First-principles data

With LAK on r2SCAN geometries, we obtain for an O atom (bonded to 3 In and 1 Ga; 3.40 Å from the defect) at interstitial H (charge +1; as a hydroxyl; nearest metals In at 2.5 Å, In at 2.7 Å, In at 2.9 Å, In at 3.2 Å and In at 3.3 Å) in amorphous indium gallium oxide with an atomic In:Ga ratio of 3:1 (remark: such values missed their lab check; a learned potential made the glass) a ¹⁷O quadrupole coupling C_Q (eQV_zz/h) of 3.17 MHz.
With r2SCAN+rVV10//rev-vdW-DF2, we obtain for the reaction Al(CH3CH(CH2)CH3)3Cl* + ZrCp2Cl* → Zr(CH3CH(CH2)CH3)Cp2Cl* + Al(CH3CH(CH2)CH3)2Cl* on Al-terminated D023-ZrAl3(110) (remark: this method puts whole depositions too far uphill) a ΔrE for separately adsorbed species of 0.06 eV.